cubic C [Fd-3m, cubic], Cl(C), charge state +2, 1 unpaired electron, free-carrier scattering neglected, defect concentration 1 × 10²⁰ cm⁻³
functional: PBEsol (partly with r2SCAN force constants) + T-matrix and Boltzmann transport
remark: the same calculation in r2SCAN missed its lab check on dopants that give free carriers; leaves out scattering by the defect's spin or reorientation; from a small supercell, whose images affect the defect strongly; the force constants are rough
lattice contribution to the thermal conductivity at 200 K: 657 W/(m·K)
lattice contribution to the thermal conductivity at 400 K: 394 W/(m·K)
lattice contribution to the thermal conductivity at 600 K: 358 W/(m·K)

α-Al2O3 [R-3c], Zr on Al's site, charge +1, no free-carrier scattering, 1e20 defects/cm³, averaged over directions
functional: PBEsol (partly with r2SCAN force constants) + T-matrix and Boltzmann transport
remark: the same calculation in r2SCAN missed its lab check on dopants that give free carriers; the defect's scattering is probably a little low
lattice contribution to the thermal conductivity at 200 K: 43.1 W/(m·K)
lattice contribution to the thermal conductivity at 400 K: 20.0 W/(m·K)
lattice contribution to the thermal conductivity at 600 K: 13.7 W/(m·K)

rhombohedral ZnInGaO4 [R3m, rhombohedral], Ti(In), ordered cell, q = +1, no phonon-electron scattering, n_def = 1e20 cm⁻³, isotropic average
functional: PBEsol (partly with r2SCAN force constants) + T-matrix and Boltzmann transport
remark: the same calculation in r2SCAN missed its lab check on dopants that give free carriers; the defect's scattering is probably a little low; the change in the bonds probably reaches beyond the atoms calculated; the real, disordered material conducts heat much less well
lattice contribution to the thermal conductivity at 200 K: 34.2 W/(m·K)
lattice contribution to the thermal conductivity at 400 K: 14.8 W/(m·K)
lattice contribution to the thermal conductivity at 600 K: 9.44 W/(m·K)

rocksalt MgO, Co(Mg), neutral defect with 3 unpaired electrons, concentration 1 × 10²⁰ cm⁻³
functional: r2SCAN + T-matrix and Boltzmann transport
remark: this method missed its lab check; leaves out scattering by the defect's spin or reorientation
lattice contribution to the thermal conductivity at 200 K: 68.8 W/(m·K)
lattice contribution to the thermal conductivity at 400 K: 34.0 W/(m·K)
lattice contribution to the thermal conductivity at 600 K: 21.9 W/(m·K)

4H-SiC [P63mc], Ca on Si's site, 4H polytype, quasi-cubic (k) Si site, charge -2, no free-carrier scattering, 1e20 defects/cm³, averaged over directions
functional: r2SCAN + T-matrix and Boltzmann transport
remark: this method missed its lab check on dopants that give free carriers; the defect's scattering is probably a little low
lattice contribution to the thermal conductivity at 200 K: 308 W/(m·K)
lattice contribution to the thermal conductivity at 400 K: 135 W/(m·K)
lattice contribution to the thermal conductivity at 600 K: 92.0 W/(m·K)

zinc-blende GaAs [F-43m], interstitial Si, charge +2, no free-carrier scattering, 1e20 defects/cm³
functional: PBEsol (partly with r2SCAN force constants) + T-matrix and Boltzmann transport
remark: the same calculation in r2SCAN missed its lab check on dopants that give free carriers; the defect's scattering is probably a little low; from a small supercell, whose images affect the defect strongly
lattice contribution to the thermal conductivity at 200 K: 35.1 W/(m·K)
lattice contribution to the thermal conductivity at 400 K: 18.5 W/(m·K)
lattice contribution to the thermal conductivity at 600 K: 12.5 W/(m·K)

Ge-I, Mo(Ge), neutral defect with 2 unpaired electrons, concentration 1 × 10²⁰ cm⁻³
functional: HSE06 (partly with r2SCAN force constants) + T-matrix and Boltzmann transport
remark: the same calculation in r2SCAN missed its lab check; leaves out scattering by the defect's spin or reorientation; from a small supercell, whose images affect the defect strongly
lattice contribution to the thermal conductivity at 200 K: 61.1 W/(m·K)
lattice contribution to the thermal conductivity at 400 K: 33.5 W/(m·K)
lattice contribution to the thermal conductivity at 600 K: 23.2 W/(m·K)

zincblende CdTe
functional: HSE06 (partly with r2SCAN force constants) + Boltzmann transport (3- and 4-phonon and isotope scattering)
remark: well above measurements, though those samples conduct poorly
lattice contribution to the thermal conductivity at 200 K: 10.9 W/(m·K)
lattice contribution to the thermal conductivity at 300 K: 6.62 W/(m·K)
lattice contribution to the thermal conductivity at 400 K: 4.63 W/(m·K)
lattice contribution to the thermal conductivity at 600 K: 2.75 W/(m·K)
expt.: thermal conductivity = 0.06 W/(cm K), or 6 W/(m K) (zincblende)

wurtzite ZnO [P6_3mc, hexagonal], C(O), charge state 0, 2 unpaired spins, defect concentration 1e20 cm⁻³, isotropic average
functional: r2SCAN + T-matrix and Boltzmann transport
remark: this method missed its lab check; leaves out scattering by the defect's spin or reorientation; the change in the bonds probably reaches beyond the atoms calculated
lattice contribution to the thermal conductivity at 200 K: 53.3 W/(m·K)
lattice contribution to the thermal conductivity at 400 K: 26.8 W/(m·K)
lattice contribution to the thermal conductivity at 600 K: 17.3 W/(m·K)

beta-Si3N4 [P6_3/m, hexagonal], Fe(Si), orientation-averaged, defect charge -2, spin moment 4 μ_B, concentration 1·10²⁰ cm⁻³, neglecting scattering by free electrons and holes
functional: PBEsol (partly with r2SCAN force constants) + T-matrix and Boltzmann transport
remark: the same calculation in r2SCAN missed its lab check on dopants that give free carriers; the defect's scattering is probably a little low; leaves out scattering by the defect's spin or reorientation; may not be converged in the phonon mesh; this method makes the pure crystal's conductivity far too high; sensitive to a small gap between the defect's levels
lattice contribution to the thermal conductivity at 200 K: 79.4 W/(m·K)
lattice contribution to the thermal conductivity at 400 K: 47.4 W/(m·K)
lattice contribution to the thermal conductivity at 600 K: 35.2 W/(m·K)

zinc-blende InP [F-43m], interstitial F, charge -1, no free-carrier scattering, 1e20 defects/cm³
functional: PBEsol (partly with r2SCAN force constants) + T-matrix and Boltzmann transport
remark: the same calculation in r2SCAN missed its lab check on dopants that give free carriers; the defect's scattering is probably a little low
lattice contribution to the thermal conductivity at 200 K: 43.2 W/(m·K)
lattice contribution to the thermal conductivity at 400 K: 22.5 W/(m·K)
lattice contribution to the thermal conductivity at 600 K: 14.4 W/(m·K)

wurtzite BeO, V_O, neutral defects, 1 × 10²⁰ cm⁻³, directionally averaged
functional: PBEsol (partly with r2SCAN force constants) + T-matrix and Boltzmann transport
remark: the same calculation in r2SCAN missed its lab check; a lower structure may have been missed; this charge state may not be the stable one
lattice contribution to the thermal conductivity at 200 K: 409 W/(m·K)
lattice contribution to the thermal conductivity at 400 K: 179 W/(m·K)
lattice contribution to the thermal conductivity at 600 K: 117 W/(m·K)

cubic BAs [F-43m], Cr on B's site, neutral, 3 unpaired electrons, 1e20 defects/cm³
functional: r2SCAN + T-matrix and Boltzmann transport
remark: this method missed its lab check; leaves out scattering by the defect's spin or reorientation; rough, as an atom is too loosely held to be harmonic
lattice contribution to the thermal conductivity at 200 K: 61.6 W/(m·K)
lattice contribution to the thermal conductivity at 400 K: 60.8 W/(m·K)
lattice contribution to the thermal conductivity at 600 K: 55.7 W/(m·K)

corundum-type Ga2O3, Zr(Ga), direction-averaged, q = +1, n_def = 1e20 cm⁻³, carrier-phonon scattering not included
functional: r2SCAN + T-matrix and Boltzmann transport
remark: this method missed its lab check on dopants that give free carriers; the defect's scattering is probably a little low
lattice contribution to the thermal conductivity at 200 K: 24.8 W/(m·K)
lattice contribution to the thermal conductivity at 400 K: 11.1 W/(m·K)
lattice contribution to the thermal conductivity at 600 K: 7.27 W/(m·K)

zincblende AlP, Co(Al), defect conc. 1E20/cm3, q = -1, 3 unpaired e⁻, excl. free-carrier scattering
functional: r2SCAN + T-matrix and Boltzmann transport
remark: this method missed its lab check on dopants that give free carriers; the defect's scattering is probably a little low; leaves out scattering by the defect's spin or reorientation
lattice contribution to the thermal conductivity at 200 K: 98.8 W/(m·K)
lattice contribution to the thermal conductivity at 400 K: 50.9 W/(m·K)
lattice contribution to the thermal conductivity at 600 K: 34.5 W/(m·K)

rutile GeO2, F(O), direction-averaged, q = +1, n_def = 1e20 cm⁻³, carrier-phonon scattering not included
functional: HSE06 (partly with r2SCAN force constants) + T-matrix and Boltzmann transport
remark: the same calculation in r2SCAN missed its lab check on dopants that give free carriers; the defect's scattering is probably a little low
lattice contribution to the thermal conductivity at 200 K: 80.8 W/(m·K)
lattice contribution to the thermal conductivity at 400 K: 34.1 W/(m·K)
lattice contribution to the thermal conductivity at 600 K: 21.8 W/(m·K)

bixbyite In2O3 [Ia-3, cubic], Li(i), [defect] = 1×10²⁰ cm⁻³, q = +1, ignoring scattering from mobile carriers
functional: HSE06 (partly with r2SCAN force constants) + T-matrix and Boltzmann transport
remark: the same calculation in r2SCAN missed its lab check on dopants that give free carriers; the defect's scattering is probably a little low
lattice contribution to the thermal conductivity at 200 K: 19.8 W/(m·K)
lattice contribution to the thermal conductivity at 400 K: 8.84 W/(m·K)
lattice contribution to the thermal conductivity at 600 K: 6.00 W/(m·K)

wurtzite GaN, As(N), neutral defects, 1 × 10²⁰ cm⁻³, directionally averaged
functional: PBEsol (partly with r2SCAN force constants) + T-matrix and Boltzmann transport
remark: the same calculation in r2SCAN missed its lab check
lattice contribution to the thermal conductivity at 200 K: 171 W/(m·K)
lattice contribution to the thermal conductivity at 400 K: 91.4 W/(m·K)
lattice contribution to the thermal conductivity at 600 K: 64.4 W/(m·K)

zincblende GaP, O(P), [defect] = 1×10²⁰ cm⁻³, q = +1, ignoring scattering from mobile carriers
functional: HSE06 (partly with r2SCAN force constants) + T-matrix and Boltzmann transport
remark: the same calculation in r2SCAN missed its lab check on dopants that give free carriers; the defect's scattering is probably a little low
lattice contribution to the thermal conductivity at 200 K: 51.2 W/(m·K)
lattice contribution to the thermal conductivity at 400 K: 29.4 W/(m·K)
lattice contribution to the thermal conductivity at 600 K: 21.2 W/(m·K)

monoclinic HfO2, V_O, 3-fold O site, q = +2, 1e20 cm⁻³ defects, no phonon-carrier scattering, isotropic average
functional: HSE06 (partly with r2SCAN force constants) + T-matrix and Boltzmann transport
remark: the same calculation in r2SCAN missed its lab check on dopants that give free carriers; the defect's scattering is probably a little low; the host's anharmonic force constants fit less well than usual; a lower structure may have been missed; this charge state may not be the stable one
lattice contribution to the thermal conductivity at 200 K: 15.8 W/(m·K)
lattice contribution to the thermal conductivity at 400 K: 8.25 W/(m·K)
lattice contribution to the thermal conductivity at 600 K: 5.79 W/(m·K)

zincblende GeSi, Ta(Si), 1×10²⁰ cm⁻³ of off-center tantalum in the +1 charge state, interstitial-like with an adjacent vacancy, ordered host model, no scattering by free electrons or holes
functional: HSE06 (partly with r2SCAN force constants) + T-matrix and Boltzmann transport
remark: the same calculation in r2SCAN missed its lab check on dopants that give free carriers; from a small supercell, whose images affect the defect strongly; the real, disordered material conducts heat much less well
lattice contribution to the thermal conductivity at 200 K: 41.1 W/(m·K)
lattice contribution to the thermal conductivity at 400 K: 24.3 W/(m·K)
lattice contribution to the thermal conductivity at 600 K: 19.0 W/(m·K)

zincblende BP [F-43m, cubic], F(P), neutral charge state, relaxed off-site F, defect density 1e20 cm^-3
functional: r2SCAN + T-matrix and Boltzmann transport
remark: this method missed its lab check
lattice contribution to the thermal conductivity at 200 K: 222 W/(m·K)
lattice contribution to the thermal conductivity at 400 K: 109 W/(m·K)
lattice contribution to the thermal conductivity at 600 K: 80.3 W/(m·K)

Si-I, Ta(Si), 1×10²⁰ cm⁻³ defects in the +1 charge state, Ta displaced from the lattice site on relaxation, without phonon–carrier scattering
functional: r2SCAN + T-matrix and Boltzmann transport
remark: this method missed its lab check on dopants that give free carriers
lattice contribution to the thermal conductivity at 200 K: 61.0 W/(m·K)
lattice contribution to the thermal conductivity at 400 K: 38.6 W/(m·K)
lattice contribution to the thermal conductivity at 600 K: 29.5 W/(m·K)

wurtzite InN [P6_3mc, hexagonal], F(N), direction-averaged, q = +2, n_def = 1e20 cm⁻³, carrier-phonon scattering not included
functional: r2SCAN + T-matrix and Boltzmann transport
remark: this method missed its lab check on dopants that give free carriers; the defect's scattering is probably a little low
lattice contribution to the thermal conductivity at 200 K: 78.3 W/(m·K)
lattice contribution to the thermal conductivity at 400 K: 43.0 W/(m·K)
lattice contribution to the thermal conductivity at 600 K: 30.3 W/(m·K)

cubic boron nitride, Cu dopant on a B site, charge -2, defect conc. 1E20 cm-3, w/o free-carrier scattering
functional: r2SCAN + T-matrix and Boltzmann transport
remark: this method missed its lab check on dopants that give free carriers; the defect's scattering is probably a little low
lattice contribution to the thermal conductivity at 200 K: 509 W/(m·K)
lattice contribution to the thermal conductivity at 400 K: 289 W/(m·K)
lattice contribution to the thermal conductivity at 600 K: 241 W/(m·K)

2H-AlN, Sn(Al), direction-averaged, q = +1, n_def = 1e20 cm⁻³, carrier-phonon scattering not included
functional: PBEsol (partly with r2SCAN force constants) + T-matrix and Boltzmann transport
remark: the same calculation in r2SCAN missed its lab check on dopants that give free carriers; the defect's scattering is probably a little low
lattice contribution to the thermal conductivity at 200 K: 169 W/(m·K)
lattice contribution to the thermal conductivity at 400 K: 100 W/(m·K)
lattice contribution to the thermal conductivity at 600 K: 72.1 W/(m·K)

rutile SnO2 [P42/mnm], N on O's site, neutral, 1 unpaired electron, 1e20 defects/cm³, averaged over directions
functional: HSE06 (partly with r2SCAN force constants) + T-matrix and Boltzmann transport
remark: the same calculation in r2SCAN missed its lab check; leaves out scattering by the defect's spin or reorientation
lattice contribution to the thermal conductivity at 200 K: 77.6 W/(m·K)
lattice contribution to the thermal conductivity at 400 K: 32.8 W/(m·K)
lattice contribution to the thermal conductivity at 600 K: 20.7 W/(m·K)